{"compound": "(10-10)-oriented Ba3Se2Po surface", "space_group": "P-3m1, #164", "system": "12.3 Å thin film", "method": "PET-MAD-S 1.6 (machine-learned potential)", "γ_surf [J/m^2]": 0.83}
{"compound": "Ni-Sn compound Ni2Sn", "space_group": "P6_3/mmc, #194", "system": "(10-10) surface plane, 11.0 Å thin film", "method": "LDA", "remark": "doubtful: it includes the strain energy of another functional's geometry", "γ_surf [J/m^2]": 1.91}
{"compound": "Ti2TaMn", "space_group": "P4/mmm", "system": "(110) surface, 12.6 Å film", "method": "GGA-PBEsol", "γ_surf [J/m^2]": 2.38}
{"compound": "lanthanum iridium germanide (LaIr2Ge2)", "space_group": "P4/nmm, #129", "system": "(100) surface plane, 6.4 Å thin film", "method": "LDA", "remark": "doubtful: it includes the strain energy of another functional's geometry", "γ_surf [J/m^2]": 1.60}
{"compound": "Sc-Fe-Al compound ScFeAl2", "space_group": "P4/mmm, #123", "system": "(110) surface plane, 8.3 Å thin film", "method": "r²SCAN", "γ_surf [J/m^2]": 1.50}
{"compound": "(010)-oriented Sc2Cr2CSi2 surface", "space_group": "C2/m, #12", "system": "8.6 Å thin film", "method": "PET-OMat-S (machine-learned potential)", "γ_surf [J/m^2]": 2.11}
{"compound": "Ta-W-Mo compound TaW2Mo2", "space_group": "R-3m, #166", "system": "(10-11) surface plane, 11.2 Å thin film", "method": "r²SCAN", "γ_surf [J/m^2]": 3.83}
{"compound": "barium yttrium sulfide (Ba2YS3)", "space_group": "C2/m, #12", "system": "(010) surface plane, 18.9 Å thin film", "method": "HSE", "remark": "doubtful: it includes the strain energy of another functional's geometry", "γ_surf [J/m^2]": 0.89}
{"compound": "(11-20)-oriented InB3N4 surface", "space_group": "P3m1, #156", "system": "5.5 Å thin film", "method": "r²SCAN", "remark": "doubtful: the cells may differ in a second way, such as a distortion that only some of them made, so their differences needn't come from the stated change", "γ_surf [J/m^2]": -2.00}
{"compound": "V-Cr-Mn compound V2CrMn", "space_group": "Fm-3m, #225", "system": "(110) surface plane, 4.0 Å thin film", "method": "HISS", "remark": "doubtful: it includes the strain energy of another functional's geometry", "γ_surf [J/m^2]": 3.72}
{"compound": "(100)-oriented KAg2SbSe4 surface", "space_group": "I-42m, #121", "system": "14.0 Å thin film", "method": "r²SCAN", "remark": "doubtful: the cells may differ in a second way, such as a distortion that only some of them made, so their differences needn't come from the stated change", "γ_surf [J/m^2]": 0.15}
{"compound": "HfIrGe", "space_group": "Pnma", "system": "(100) surface, 9.7 Å film", "method": "PET-OMAD-S (machine-learned potential)", "γ_surf [J/m^2]": 2.01}
{"compound": "(11-20)-oriented RbAlPH surface", "space_group": "P6_3mc, #186", "system": "7.9 Å thin film", "method": "HSE03", "remark": "doubtful: it includes the strain energy of another functional's geometry", "γ_surf [J/m^2]": 0.48}
{"compound": "vanadium tantalum niobium oxide (V2TaNbO8)", "space_group": "Immm, #71", "system": "(001) surface plane, 10.0 Å thin film", "method": "r²SCAN", "γ_surf [J/m^2]": 0.71}
{"compound": "(010)-oriented Mg6S5Se surface", "space_group": "C2/m, #12", "system": "11.1 Å thin film", "method": "r²SCAN", "γ_surf [J/m^2]": 1.06}
{"compound": "Ta2NbGa2", "space_group": "P4/mbm", "system": "(100) surface, 3.4 Å film", "method": "GGA-PBEsol", "γ_surf [J/m^2]": 2.71}
{"compound": "uranium chromium nitride (U2CrN3)", "space_group": "Immm, #71", "system": "(010) surface plane, 7.4 Å thin film", "method": "MACE-MPA-0 (machine-learned potential)", "γ_surf [J/m^2]": 1.96}
{"compound": "niobium vanadium molybdenum boride (NbVMo2B4)", "space_group": "Amm2, #38", "system": "(010) surface plane, 7.9 Å thin film", "method": "MACE-MPA-0 (machine-learned potential)", "γ_surf [J/m^2]": 3.39}
{"compound": "Sc5Co4Pd", "space_group": "P4/mmm", "system": "(110) surface, 8.7 Å film", "method": "r²SCAN", "γ_surf [J/m^2]": 1.80}
{"compound": "(110)-oriented Heusler ErAg2In surface", "system": "9.7 Å thin film", "method": "r²SCAN", "γ_surf [J/m^2]": 1.06}
{"compound": "TiSe", "space_group": "P-6m2", "system": "(11-20) surface, 8.4 Å film", "method": "HISS", "remark": "doubtful: it includes the strain energy of another functional's geometry", "γ_surf [J/m^2]": 1.11}
{"compound": "(001)-oriented Ca2BN2F surface", "space_group": "Pnma, #62", "system": "14.9 Å thin film", "method": "PET-MAD-S 1.6 (machine-learned potential)", "γ_surf [J/m^2]": 0.92}
{"compound": "(111)-oriented L12 VRh3 surface", "system": "8.7 Å thin film", "method": "SevenNet-0 (machine-learned potential)", "γ_surf [J/m^2]": 1.91}
{"compound": "BaCuTeO6", "space_group": "P312", "system": "(11-20) surface, 10.3 Å film", "method": "GGA-PBEsol", "γ_surf [J/m^2]": 0.95}